Computed values

Calculations on palladium replacing nickel (PdNi) in CoHfInNi [F4̄3m] (substituted fraction x = 1/8) with r2SCAN yield a substitution energy E_sub of -0.41 eV.